Calculated properties

DFT (r2SCAN) predicts that a Te_S center (site 2 of 2) in Y8C3NS4 [R-3m] (1 in 8) has a density of states within about 0.4 eV of the Fermi energy of 0.150 states/eV per atom.
DFT (r2SCAN) gives a Li_Zn center in SnZnNb4C2 [P-6m2] (1 in 4) a density of states within about 0.4 eV of the Fermi energy of 0.496 states/eV per atom.
DFT (LDA) predicts that a Te_As center in Al3InN3As [Pm] (1 in 4) has a density of states within about 0.4 eV of the Fermi energy of 0.099 states/eV per atom.
DFT (r2SCAN) gives Ta8NiB6 [Amm2] (middle pair) a density of states within about 0.4 eV of the Fermi energy of 0.474 states/eV per atom and an E_int of the pair (< 0 for attraction) of -0.698 eV.
DFT (PBEsol) gives a La_Sc center in TiSc4N4 [I4/m] (1 in 16) a density of states within about 0.4 eV of the Fermi energy of 0.423 states/eV per atom.
DFT (PBEsol) predicts that Cr substituting for Mo in TaWMoP3 [P-6m2] (1 in 6) has a density of states within about 0.4 eV of the Fermi energy of 0.433 states/eV per atom.
hybrid DFT (HSE06) gives a V_Sb^0 center (site 2 of 2) in In3NPSb [Cm] (36-atom cell) a density of states within about 0.4 eV of the Fermi energy of 0.100 states/eV per atom.
hybrid DFT (HSE06) gives a Na_Si center in hexagonal tantalum disilicide (5.56% Na) a density of states within about 0.4 eV of the Fermi energy of 0.228 states/eV per atom.
optB88-vdW predicts that SnPd2BaSb [P4/nmm] has a density of states within about 0.4 eV of the Fermi energy of 0.531 states/eV per atom.
DFT (PBEsol) predicts that Li substituting for Pd (next to 7 In, 6 Pd and 1 Zn) in Pd6ZnIn5 [C2/m] (1 in 12) has a density of states within about 0.4 eV of the Fermi energy of 0.327 states/eV per atom.
DFT (PBEsol) gives Au2Sr2Ba2O [I4/mmm] a density of states within about 0.4 eV of the Fermi energy of 0.639 states/eV per atom.
rev-vdW-DF2 predicts that a neutral Zn vacancy (site 2 of 3) in Sr2Au3Zn4Sn [P-4m2] (30-atom cell) has a density of states within about 0.4 eV of the Fermi energy of 0.420 states/eV per atom.
DFT (PBEsol) gives filled skutterudite Fe4CaSb12 a density of states within about 0.4 eV of the Fermi energy of 0.708 states/eV per atom, a spin polarization near the Fermi level of -44.79 % and a max. atomic spin moment m_s of 0.542 μ_B.
HSE06+D3(BJ) gives TaZr2Hf2S10 [P-3m1] a density of states within about 0.4 eV of the Fermi energy of 0.175 states/eV per atom.
DFT (PBEsol) predicts that a N_i^0 center in Zn2AgBa [R-3m] (32-atom cell) has a density of states within about 0.4 eV of the Fermi energy of 0.550 states/eV per atom.
HSE12s predicts that In3Co2Zr3 [P31m] has a density of states within about 0.4 eV of the Fermi energy of 0.269 states/eV per atom.
hybrid DFT (HSE06) gives a neutral Ti vacancy (8-fold site) in Ti3Mo2Ni [P4/mmm] (24-atom cell) a density of states within about 0.4 eV of the Fermi energy of 0.808 states/eV per atom.
r2SCAN+SOC predicts that a Rh_Pd^0 center in Pd3Rh [Pm-3m] (32-atom cell) has a density of states within about 0.4 eV of the Fermi energy of 1.584 states/eV per atom.
DFT (r2SCAN) predicts that CuSc4Te [P2_1/m] has a density of states within about 0.4 eV of the Fermi energy of 0.954 states/eV per atom.
DFT (PBEsol) gives CoCuAs [P4/nmm] a density of states within about 0.4 eV of the Fermi energy of 0.680 states/eV per atom, a spin polarization near the Fermi level of 4.36 % and a max. atomic spin moment m_s of 0.128 μ_B.
r2SCAN+SOC gives a Na_Sn center in hexagonal SnTi3 (1 in 6) a density of states within about 0.4 eV of the Fermi energy of 1.074 states/eV per atom.
SOGGA gives Zn8Hf [I4/mmm] a density of states within about 0.4 eV of the Fermi energy of 0.353 states/eV per atom.
rev-vdW-DF2 gives Ca substituting for Sn in L12 Pt3Sn [Pm-3m] (1 in 8) a density of states within about 0.4 eV of the Fermi energy of 0.431 states/eV per atom.
r2SCAN+rVV10 predicts that a Pt_Ru center (next to 5 Ni, 3 Ru and 6 Si) in NiRuSi [P3m1] (25% Pt) has a density of states within about 0.4 eV of the Fermi energy of 0.525 states/eV per atom.
rev-vdW-DF2 predicts that a Ca_Sr center in ZnPdMgSr [R3m] (1 in 13) has a density of states within about 0.4 eV of the Fermi energy of 0.491 states/eV per atom.
DFT (PBEsol) gives a V_Sc^0 center (site 1 of 2) in FeSc3C3 [Cmcm] (28-atom cell) a density of states within about 0.4 eV of the Fermi energy of 0.562 states/eV per atom.
HISS+SOC gives Al3Ir2La2 [C2/m] a density of states within about 0.4 eV of the Fermi energy of 0.421 states/eV per atom.
DFT (r2SCAN) predicts that a V_Ba^0 center in Au3Ba2 [R-3m] (35-atom cell) has a density of states within about 0.4 eV of the Fermi energy of 0.488 states/eV per atom.
BLYP gives a Ta_Co^0 center in ZnCoRuTa [F-43m] (32-atom cell) a density of states within about 0.4 eV of the Fermi energy of 0.458 states/eV per atom.
DFT (LDA) gives a neutral Ge-on-Ni antisite (site 1 of 3) in Y2Ni4Ge3Si [P-4m2] (30-atom cell) a density of states within about 0.4 eV of the Fermi energy of 0.453 states/eV per atom.
BEEF-vdW predicts that an In_Sc center (site 1 of 3) in Sc5Y3S8 [R-3m] (1 in 10) has a density of states within about 0.4 eV of the Fermi energy of 0.501 states/eV per atom.
DFT (PBEsol) predicts that a Ge_Ga center (11-fold site) in Ga3RhTi2 [P6_3/mmc] (1 in 18) has a density of states within about 0.4 eV of the Fermi energy of 0.568 states/eV per atom.